HSE06 run on rhombohedral Ga2AlBP4 (#160), cell parameters taken from Ga2AlBAs4 finished: calculated bandgap = 1.35 eV
PBEsol run on tetragonal V6WPt (#139) finished: calculated bandgap = 0.00 eV
HSE06 run on SrHgSi (P63/mmc) finished: calculated bandgap = 0.00 eV
HISS run on tetragonal CoGa2Se4 (#121) finished: calculated bandgap = 2.80 eV
r2SCAN run on tetragonal titanium trialuminide (#123) finished: calculated bandgap = 0.00 eV; vs experiment: TiAl3 (phase not stated): band gap = 0 eV (metallic, no gap)
r2SCAN+D3(BJ) run on solid hydrogen peroxide (HO), under biaxial strain of +2.4% in the (110) plane finished: calculated bandgap = 5.46 eV
HISS run on monoclinic Zr2CoNi (#11), under an applied pressure of 12 GPa finished: calculated bandgap = 0.00 eV
r2SCAN run on orthorhombic ordered SrSe0.8Te0.2 (#71), +3.6% strain along the [001] axis, no transverse cell relaxation finished: calculated bandgap = 2.38 eV
PBEsol run on hexagonal silver thioaluminate (#194) finished: calculated bandgap = 1.56 eV; vs experiment: AgAlS2 (chalcopyrite, I-42d): band gap = 3.13 eV
HSE06 run on tetragonal calcium disulphide (#140) finished: calculated bandgap = 2.20 eV
HSE12s run on hexagonal HfAuAl (#187) finished: calculated bandgap = 0.00 eV
HSE06 run on MgGa2SiSb4 (I-42m) finished: calculated bandgap = 0.87 eV
HSE06 run on Zr2AgCd (P4/mmm), on the lattice of Zr2AgZn finished: calculated bandgap = 0.00 eV
LDA run on RhCu2Al (F-43m) finished: calculated bandgap = 0.00 eV
HSE06 run on monoclinic Zn2HgAsI3 (#6) finished: calculated bandgap = 1.59 eV
evGW0@r2SCAN run on rhombohedral Zn2SnGeO6 (#146) finished: calculated bandgap = 4.25 eV